Compound, Symmetry, Method, Result
cubic V6CoNi, #200, r2SCAN, plasma frequency 2.54 eV; root-mean-square Fermi velocity 1.74 ×10⁵ m/s; resistivity–mean free path product (ρλ) 15.3 ×10⁻¹⁶ Ω m²
orthorhombic Ni5GaAl2, #65, r2SCAN, reflectance at a wavelength of 450 nm 46 %; reflectance at a wavelength of 550 nm 59 %; reflectance at a wavelength of 633 nm 64 %; reflectance at a wavelength of 650 nm 65 %